- orthorhombic YAl2N3 in Cmc2_1, +1% strain applied along the [010] axis: PBEsol a-axis length 10.08 Å, b 5.805 Å, c 5.092 Å, ρ_calc 4.121 g/cm^3, average nearest-neighbor distance ⟨dNN⟩ 1.951 Å, shortest Y–neighbor distance in the first coordination shell 2.250 Å